Computed values

Calculations on a substitutional calcium impurity at the hafnium site paired with a substitutional yttrium impurity at the hafnium site in m-hafnium oxide with HSE yield a binding energy (positive if they attract) (Ca_Hf(-2) + Y_Hf(-1) → Ca_Hf–Y_Hf(-3)) of -0.38 eV.
With PBE0, we obtain for a substitutional carbon impurity at the oxygen site paired with a substitutional lithium impurity at the gallium site in β-gallium oxide (remark: C_O–Li_Ga(+4) has rearranged away from the named sites) a binding energy (positive if they attract) (C_O(+4) + Li_Ga(0) → C_O–Li_Ga(+4)) of 7.11 eV.
With HSE, we obtain for a substitutional titanium impurity at the aluminum site paired with a substitutional zirconium impurity at the aluminum site in α-alumina a binding energy (positive if they attract) (Fermi level at the valence band's top) of -0.35 eV, a binding energy (positive if they attract) (Fermi level at mid-gap) of 0.11 eV, a binding energy (positive if they attract) (Fermi level at the conduction band's bottom) of 0.69 eV and a binding energy (positive if they attract) (between neutral defects) of 1.22 eV.
With HSE, we obtain for a substitutional calcium impurity at the zirconium site paired with a substitutional yttrium impurity at the zirconium site in monoclinic zirconia a binding energy (positive if they attract) (Ca_Zr(-2) + Y_Zr(-1) → Ca_Zr–Y_Zr(-3)) of -0.31 eV.
Calculations on a substitutional aluminum impurity at the silicon site paired with a substitutional gallium impurity at the silicon site in alpha-quartz silica [P3221] with HSE (remark: the host may rearrange around Al_Si–Ga_Si(+1)) yield a binding energy (positive if they attract) (Fermi level at the valence band's top) of 0.60 eV.
With HSE, we obtain for carbon on the silicon site paired with an oxygen interstitial in 4H-silicon carbide [P63mc] (remark: C_Si–O_i(+3) can rearrange into a lower defect; the host may rearrange around C_Si–O_i(+3); C_Si–O_i can rearrange into a lower defect) a binding energy (positive if they attract) (Fermi level at the valence band's top) of 1.95 eV.